{"compound": "BN", "space_group": "P63/mmc", "system": "+1% biaxial strain in the (0001) plane, other dimensions held", "method": "rVV10", "mean NN distance [Å]": 1.467, "minimum first-shell coordination distance d_min of B [Å]": 1.467, "first-shell B bond distance (max.) [Å]": 1.467}
{"compound": "LiMg₂", "space_group": "P3̄m1, #164", "method": "DFT-PBE", "theoretical band-gap energy [eV]": 0.0}
{"compound": "Pb₂TiSnO₆", "space_group": "Pmm2, #25", "system": "(001) biaxial strain, ε = -0.5%", "method": "DFT-PBE", "average volume per atom [Å³ per atom]": 14}
{"compound": "C15 YAl₂", "system": "under an applied pressure of 1 GPa", "method": "DFT (r2SCAN)", "lowest optical-branch frequency at the BZ center (negative for an imaginary mode) [cm-1]": 167.9}
{"compound": "Ga6AlN7", "space_group": "C2/m", "system": "+0.5% biaxial strain in the (100) plane", "method": "DFT (r2SCAN)", "average electron effective mass [m₀]": 0.26}
{"compound": "NiHgF₃", "space_group": "Pm3̄m, #221", "system": "ferromagnetic (001) sheets with alternating magnetization", "method": "BLYP+U", "magnetic moment per atom [μB/atom]": 0.0}
{"compound": "ordered Mg₀.₅Cd₀.₅F₂", "space_group": "Cmmm, #65", "system": "(001) biaxial strain, ε = -0.5%", "method": "PET-MAD-S 1.6 (machine-learned potential)", "average volume per atom [Å³ per atom]": 13}
{"compound": "Al₄TeSeS₂", "space_group": "P3m1, #156", "method": "rVV10", "theoretical band-gap energy [eV]": 0.7}
{"compound": "ordered AlSe₀.₅S₀.₅", "space_group": "P6̄m2, #187", "method": "PET-MAD-S 1.6+D3(BJ) (machine-learned potential)", "lowest optical-branch frequency at the BZ center (negative for an imaginary mode) [cm-1]": 23.75}
{"compound": "PtPdNi₂Ge₄", "space_group": "Pm, #6", "system": "uniaxial [001] strain of -1%", "method": "DFT (r2SCAN)", "DOS within ~0.2 eV of EF [states/eV per atom]": 0.277}
{"compound": "MgAg₂SiS₄", "space_group": "Aem2, #39", "method": "optB88-vdW", "remark": "doubtful: it includes the strain energy of another functional's geometry", "energy difference ΔE with respect to the I4̄ ordered configuration [meV atom⁻¹]": 9.649}
{"compound": "ordered InP₀.₅As₀.₅", "space_group": "P3m1, #156", "system": "uniaxial [0001] strain of -1%", "method": "GW (G0W0 from PBE)", "theoretical band-gap energy [eV]": 0.7}
{"compound": "Zr2HfCN2", "space_group": "P3m1", "method": "SevenNet-l3i5 (machine-learned potential)", "remark": "without LO-TO splitting", "maximum zone-center phonon frequency (no LO-TO splitting) [cm-1]": 571}
{"compound": "WS2", "system": "sheet", "method": "DFT-PBEsol", "ionization potential (IP) [eV]": 5.8}
{"compound": "NiRuAl2", "space_group": "P4/mmm", "method": "DFT (LDA)", "ΔHf [eV/atom]": -0.7}
{"compound": "CdGe2I6", "space_group": "P-3m1", "method": "rev-vdW-DF2", "average volume per atom [Å³ per atom]": 36}